PBEsol (partly with r²SCAN force constants) + T-matrix and Boltzmann transport predicts that Ag(Ga) in ZnInGaO4 (zinc indium gallium oxide) (R3m) (ordered model, charge q = 0, n_def = 1×10²⁰ cm⁻³) (remark: the same calculation in r2SCAN missed its lab check; the real, disordered material conducts heat much less well) has a mean defect-induced phonon scattering rate at 0.5 THz of 0.025 ns⁻¹, a mean defect-induced phonon scattering rate at 1 THz of 0.42 ns⁻¹, a mean defect-induced phonon scattering rate at 1.5 THz of 3.3 ns⁻¹, a mean defect-induced phonon scattering rate at 2 THz of 44 ns⁻¹, a mean defect-induced phonon scattering rate at 3 THz of 64 ns⁻¹ and a mean defect-induced phonon scattering rate at 4 THz of 52 ns⁻¹.